Within MACE-MPA-0 (machine-learned potential), a sheet of NaBiCl$_4$ (in-plane ε$_{xx}$ = ε$_{yy}$ = +4%) is found to have an energy relative to the unstrained cell of 7.715 meV/atom and a mean in-plane stress, positive in tension of 0.571 N/m.
In2CS (P3m1) (-1% biaxial strain in the (0001) plane) was studied in MACE-MPA-0 (machine-learned potential), where its energy relative to the unstrained cell equals 1.482 meV/atom and its mean in-plane stress, positive in tension equals -1.192 GPa.
A sheet of SnS2 (+2% biaxial strain in its plane) was studied in MACE-MPA-0 (machine-learned potential), where its energy relative to the unstrained cell equals 8.977 meV/atom and its mean in-plane stress, positive in tension equals 1.707 N/m.
Within GGA-PBEsol, a sheet of Hf$_4$Se$_3$S$_5$ (in-plane ε$_{xx}$ = ε$_{yy}$ = -2.4%) (remark: doubtful) is found to have an energy relative to the unstrained cell of 15.11 meV/atom.
Bi2RuFeO6 (R3) (+0.8% biaxial strain in the (0001) plane) was studied in MACE-MPA-0 (machine-learned potential), where its energy relative to the unstrained cell equals -2.036 meV/atom and its mean in-plane stress, positive in tension equals -0.046 GPa.
Within rigid-ion Morse (force field), BaCaTi$_2$O$_6$ (P4/mmm) (biaxial ε$_∥$ = -1.6%, (110) plane) is found to have an energy relative to the unstrained cell of 7.089 meV/atom and a mean in-plane stress, positive in tension of -6.001 GPa.
FeCo2NiB4 (Pm) (-4.5% biaxial strain in the (100) plane) was studied in GGA-PBE (remark: doubtful), where its energy relative to the unstrained cell equals 50.69 meV/atom.
CoNiSi$_4$ (P4/mmm) (biaxial ε$_∥$ = -1.5%, (001) plane) was studied in SevenNet-0 (machine-learned potential), where its energy relative to the unstrained cell equals 0.914 meV/atom and its mean in-plane stress, positive in tension equals -0.698 GPa.
Within PET-OMat-S (machine-learned potential), t-HfO$_2$ (under uniaxial strain of -2% in the [001] direction) is found to have an energy relative to the unstrained cell of 3.857 meV/atom and a uniaxial stress, positive in tension of -5.772 GPa.
In$_2$GaAlN$_4$ (Pm) (under uniaxial strain of -1% in the [001] direction) was studied in PET-MAD-S 1.6 (machine-learned potential), where its energy relative to the unstrained cell equals 0.834 meV/atom and its uniaxial stress, positive in tension equals -2.076 GPa.
Within EAM (force field), PtAu (P4/mmm) ((110) plane strained biaxially by +1%, remaining dimensions unchanged) is found to have an energy relative to the unstrained cell of 5.368 meV/atom and a mean in-plane stress, positive in tension of 4.005 GPa.
Cd3In2SnO8 (Cm) (-0.8% biaxial strain in the (010) plane) was studied in GGA-PBEsol, where its energy relative to the unstrained cell equals 0.904 meV/atom and its mean in-plane stress, positive in tension equals -1.135 GPa.
Within LDA, W$_2$SSe$_3$ (P$\bar{6}$m2) (under uniaxial strain of -3% in the [11$\bar{2}$0] direction) is found to have an energy relative to the unstrained cell of 12.34 meV/atom and a uniaxial stress, positive in tension of -7.318 GPa.
TiO$_2$ (P6$_4$22) (biaxial ε$_∥$ = -2%, (0001) plane) was studied in Buckingham (force field), where its energy relative to the unstrained cell equals 1.964 meV/atom and its mean in-plane stress, positive in tension equals -0.731 GPa.
Sr2ZrSnO6 (I4/m) (+2% biaxial strain in the (110) plane) was studied in rigid-ion Morse (force field), where its energy relative to the unstrained cell equals 11.78 meV/atom and its mean in-plane stress, positive in tension equals 6.541 GPa.
Al$_2$Ga$_4$P$_3$As$_3$ (P1) (under uniaxial strain of -1% in the [010] direction) was studied in r²SCAN, where its energy relative to the unstrained cell equals 0.863 meV/atom and its uniaxial stress, positive in tension equals -1.301 GPa.
Within GGA-PBE, In$_4$Al$_4$As$_7$Sb (Pm) (biaxial ε$_∥$ = +0.5%, (001) plane) is found to have an energy relative to the unstrained cell of 0.359 meV/atom and a mean in-plane stress, positive in tension of 0.418 GPa.
Within Stillinger-Weber (force field), Cd5HgS3Se3 (Cm) (+3% biaxial strain in the (001) plane) is found to have an energy relative to the unstrained cell of 15.38 meV/atom and a mean in-plane stress, positive in tension of 3.016 GPa.
Within Stillinger-Weber (force field), Hg5Se2Te3 (R3m) (+2% biaxial strain in the (001) plane) is found to have an energy relative to the unstrained cell of 5.678 meV/atom and a mean in-plane stress, positive in tension of 1.430 GPa.
Within GFN1-xTB (tight binding), Ti$_8$C$_5$ (R$\bar{3}$m) (biaxial ε$_∥$ = -3.6%, (0001) plane) is found to have an energy relative to the unstrained cell of 36.14 meV/atom and a mean in-plane stress, positive in tension of -14.74 GPa.
Within GGA-PBEsol, Ga$_2$AlAs$_3$ (P3m1) (biaxial ε$_∥$ = +3%, (0001) plane) is found to have an energy relative to the unstrained cell of 19.13 meV/atom and a mean in-plane stress, positive in tension of 4.240 GPa.
A sheet of InGaSSe (in-plane ε$_{xx}$ = ε$_{yy}$ = +0.5%) was studied in PET-OMat-S (machine-learned potential), where its energy relative to the unstrained cell equals 0.370 meV/atom and its mean in-plane stress, positive in tension equals 0.363 N/m.
ScPb$_2$NbO$_6$ (Pmm2) (+1.5% [010]/[001] shear strain) was studied in GGA-PBE (remark: doubtful: the cells may differ in a second way, such as a distortion that only some of them made, so their differences needn't come from the stated change), where its energy relative to the unstrained cell equals -0.039 meV/atom and its shear stress equals 0.407 GPa.
Within SevenNet-0 (machine-learned potential), SbFeSe$_3$ (R3) (under uniaxial strain of -1.6% in the [11$\bar{2}$0] direction) is found to have an energy relative to the unstrained cell of 0.909 meV/atom and a uniaxial stress, positive in tension of -0.811 GPa.